formula & symmetry & theory & formation energy [eV per atom] \\
\hline
Tm2Co12P7 & P-6 & r2SCAN & -0.75 \\
MnNi6Pt12 & R-3 & r2SCAN & -0.16 \\
Sr11InP9 & Iba2 & r2SCAN+rVV10 & -1.27 \\
Th2Ge & I4/mcm & r2SCAN & -0.64 \\
La8Ga2Al & Immm & r2SCAN & -0.29 \\
TiPd3Au2 & Cmmm & r2SCAN & -0.46 \\
BaPd2As & I4_1/amd & r2SCAN+rVV10 & -0.74 \\
YCrRh4Ga2 & P4/mmm & r2SCAN & -0.67 \\
YPd15Bi4 & P4/mmm & r2SCAN & -0.35 \\
La3In2Al & P-3m1 & r2SCAN & -0.55 \\
copper hydrogen phosphate (CuHPO4) & R-3 & r2SCAN & -1.65 \\
Fr2KAuF6 & Fm-3m & r2SCAN & -2.28 \\